Simulation summary

With r²SCAN, we obtain for the (310) surface of filled skutterudite CaOs4Sb12 in Im-3 an E_surf of 1.0 J m⁻².
With r²SCAN, we obtain for Ga3ZnNd (110) in I-4m2 an E_surf of 0.9 J m⁻².
Calculations on the (221) surface of NdPd3Se4 in Pm-3n with r²SCAN (remark: perhaps lowered by a distortion) yield an E_surf of 0.7 J m⁻².
With r²SCAN, we obtain for SnMg (112) in P4/mmm an E_surf of 0.5 J m⁻².